crystal	case	method	remark	result
cyclo[CCHCHCHCH] adsorbed on Al/Ni-terminated NiAl(110) precovered with 12.8 Al per nm²	0.94 nm² cell	rev-vdW-DF2	this method missed its lab check on clean surfaces	formation energy (against CH4(g) and H2(g)) 5.78 eV; change in adsorption energy from the clean surface (positive if weaker) -0.22 eV
O-O dimer formed by self-trapped holes (peroxide, defect charge +2) in an amorphous oxide with cation ratio In:Ga:Zn = 3:2:1	within a few Å of an O atom contributing to the VBM, initially threefold coordinated by In (2.01, 2.04, 2.11 Å), electron chemical potential at the CBM, perfect film as reference	DD-PBE0	a learned potential made the glass; not checked against measurements, and a related check on crystals missed; one site in one model	formation energy (charge +2) 3.49 eV
F-for-O substitution in amorphous In-Zn oxide with 1 In to every 5 Zn	O site with original O–Zn bond lengths of 1.94, 1.94, 2.03 and 2.14 Å, EF at the CBM, referenced to ½F2 and ½O2	HSE06	a learned potential made the glass; not checked against measurements; one site in one model	formation energy (charge +1) -1.59 eV; formation energy (charge -1) 0.00 eV
oxygen vacancy near the interface of silicon (001) with Si2N2O	depth 2.3 Å in a-Si2N2O from interface 2, site with 2 Si bonds, Fermi level at the Si valence-band maximum, referenced to O2 molecules	HISS	one site in one model; not checked against measurements	formation energy (charge 0) 5.65 eV